DFT results

At the r²SCAN+rVV10 level, TlSn2Se3 (space group No. 71) shows a theoretical density of 6.99 g/cm³, a formation energy with respect to competing phases of 49 meV/atom, a cohesive energy Ec of 3.33 eV per atom and an electronic density of states at the Fermi level N(EF) of 0.39 per eV per atom. According to r²SCAN, Zr2GaC (space group No. 194) has a theoretical density of 6.44 g/cm³, a formation energy with respect to competing phases of 38 meV/atom, a cohesive energy Ec of 6.28 eV per atom and an electronic density of states at the Fermi level N(EF) of 0.30 per eV per atom. According to r²SCAN, ThCu4Au (space group No. 216) has a theoretical density of 12.11 g/cm³, a formation energy with respect to competing phases of -9 meV/atom, a cohesive energy Ec of 4.46 eV per atom and an electronic density of states at the Fermi level N(EF) of 0.51 per eV per atom. At the r²SCAN level, W15PtC16 (space group No. 42) shows a theoretical density of 15.62 g/cm³, a formation energy with respect to competing phases of 115 meV/atom, a cohesive energy Ec of 7.78 eV per atom and an electronic density of states at the Fermi level N(EF) of 0.18 per eV per atom. At the r²SCAN+rVV10 level, K2SrSnTe4 (space group No. 18) shows a theoretical density of 4.49 g/cm³, a formation energy with respect to competing phases of 16 meV/atom and a cohesive energy Ec of 3.26 eV per atom. At the r²SCAN level, Tb2Cd7 (space group No. 164) shows a theoretical density of 8.97 g/cm³, a formation energy with respect to competing phases of 48 meV/atom and an electronic density of states at the Fermi level N(EF) of 0.35 per eV per atom. At the r²SCAN level, Zr8N5 (space group P-4m2) shows a theoretical density of 6.82 g/cm³, a formation energy with respect to competing phases of 31 meV/atom, a cohesive energy Ec of 6.86 eV per atom and an electronic density of states at the Fermi level N(EF) of 0.43 per eV per atom. According to r²SCAN+D4, Bi8Se3 (space group No. 166) has a theoretical density of 8.81 g/cm³, a formation energy with respect to competing phases of 8 meV/atom and an electronic density of states at the Fermi level N(EF) of 0.06 per eV per atom. According to r²SCAN+rVV10, Sr2CuIn3 (space group P3m1) has a theoretical density of 5.76 g/cm³, a formation energy with respect to competing phases of 107 meV/atom, a cohesive energy Ec of 3.05 eV per atom and an electronic density of states at the Fermi level N(EF) of 0.54 per eV per atom. At the r²SCAN level, Gd3YTa12O36 (space group No. 8) shows a theoretical density of 8.44 g/cm³, a formation energy with respect to competing phases of 1 meV/atom and a cohesive energy Ec of 7.41 eV per atom. According to r²SCAN+U, Sr15Co8SnNb8O48 (space group C2) has a theoretical density of 6.03 g/cm³ and a formation energy with respect to competing phases of 47 meV/atom. At the r²SCAN level, Sc4As3S (space group No. 65) shows a theoretical density of 4.57 g/cm³, a formation energy with respect to competing phases of 3 meV/atom, a cohesive energy Ec of 5.20 eV per atom and an electronic density of states at the Fermi level N(EF) of 0.23 per eV per atom. At the r²SCAN level, Ho3Ni6Si2 (space group No. 229) shows a theoretical density of 9.19 g/cm³, a formation energy with respect to competing phases of -14 meV/atom and an electronic density of states at the Fermi level N(EF) of 0.25 per eV per atom. At the r²SCAN+rVV10 level, Ti7Bi (space group No. 65) (no spin) shows a theoretical density of 6.32 g/cm³, a cohesive energy Ec of 4.62 eV per atom and an electronic density of states at the Fermi level N(EF) of 1.676 per eV per atom. According to r²SCAN+rVV10, Mg2HgCdS4 (space group No. 115) has a theoretical density of 4.27 g/cm³, a formation energy with respect to competing phases of 44 meV/atom and a cohesive energy Ec of 3.31 eV per atom. According to r²SCAN, MgPt2Si2 (space group No. 12) has a theoretical density of 9.49 g/cm³, a formation energy with respect to competing phases of 43 meV/atom, a cohesive energy Ec of 5.21 eV per atom and an electronic density of states at the Fermi level N(EF) of 0.26 per eV per atom. At the r²SCAN level, L12 NbZn3 (space group No. 221) shows a theoretical density of 8.08 g/cm³, a cohesive energy Ec of 2.91 eV per atom and an electronic density of states at the Fermi level N(EF) of 0.323 per eV per atom. At the r²SCAN+rVV10 level, LaTeCl (space group Pnma) shows a theoretical density of 5.92 g/cm³, a formation energy with respect to competing phases of -28 meV/atom and a cohesive energy Ec of 5.05 eV per atom. At the r²SCAN level, Ti3SbN (space group No. 221) shows a theoretical density of 6.26 g/cm³, a formation energy with respect to competing phases of 149 meV/atom, a cohesive energy Ec of 5.26 eV per atom and an electronic density of states at the Fermi level N(EF) of 0.67 per eV per atom. According to r²SCAN, ZnIn2GeN4 (space group No. 31) has a theoretical density of 6.55 g/cm³ and a cohesive energy Ec of 3.84 eV per atom. In experiments on Sn (I41/amd), the cohesive energy is 3.12 eV per atom (heats of formation). In experiments on Sn (phase not stated), the density is 7.3 g/cm³ (293 K, higher of two allotrope values). At the r²SCAN+rVV10 level, Sn (space group F-43m) (no spin) shows a theoretical density of 5.72 g/cm³, a cohesive energy Ec of 3.43 eV per atom and an electronic density of states at the Fermi level N(EF) of 0.244 per eV per atom. At the r²SCAN level, Bi2CoFeO6 (space group No. 99) shows a theoretical density of 7.96 g/cm³, a formation energy with respect to competing phases of 34 meV/atom and a cohesive energy Ec of 4.46 eV per atom. At the r²SCAN+rVV10 level, AgInSeS (space group No. 24) shows a theoretical density of 5.38 g/cm³, a formation energy with respect to competing phases of 14 meV/atom and a cohesive energy Ec of 3.41 eV per atom. According to r²SCAN, LaMoBO6 (space group P21/c) has a theoretical density of 4.90 g/cm³, a formation energy with respect to competing phases of 1 meV/atom and a cohesive energy Ec of 6.47 eV per atom. At the r²SCAN+rVV10 level, LaBi3Te6 (space group P21/m) shows a theoretical density of 7.14 g/cm³, a formation energy with respect to competing phases of 27 meV/atom and a cohesive energy Ec of 3.34 eV per atom. At the r²SCAN level, YRu4Sn6 (space group I-42m) shows a theoretical density of 8.65 g/cm³, a formation energy with respect to competing phases of -35 meV/atom, a cohesive energy Ec of 4.74 eV per atom and an electronic density of states at the Fermi level N(EF) of 0.64 per eV per atom. According to PBEsol, Hf15CuGe16 (space group No. 8) has a theoretical density of 11.37 g/cm³, a formation energy with respect to competing phases of 62 meV/atom and an electronic density of states at the Fermi level N(EF) of 0.39 per eV per atom. When Tl4V2O7 (phase not stated) is measured, the density is 8.21 g/cm³ (292 K). According to r²SCAN, thallium pyrovanadate (space group No. 164) has a theoretical density of 7.21 g/cm³, a formation energy with respect to competing phases of -18 meV/atom and a cohesive energy Ec of 4.76 eV per atom. At the r²SCAN level, Ag3PdF6 (space group P21/c) shows a theoretical density of 6.26 g/cm³, a formation energy with respect to competing phases of 8 meV/atom and a cohesive energy Ec of 3.12 eV per atom. At the r²SCAN level, Sr7Zn2S8 (space group No. 166) (no spin) shows a theoretical density of 3.72 g/cm³ and a cohesive energy Ec of 4.34 eV per atom. At the r²SCAN level, Sc32Mg16CO15 (space group No. 166) (no spin) shows a theoretical density of 3.11 g/cm³, a cohesive energy Ec of 4.74 eV per atom and an electronic density of states at the Fermi level N(EF) of 0.604 per eV per atom. According to r²SCAN, Li4CuAl3O8 (space group No. 166) has a theoretical density of 3.83 g/cm³, a formation energy with respect to competing phases of 9 meV/atom and a cohesive energy Ec of 5.27 eV per atom.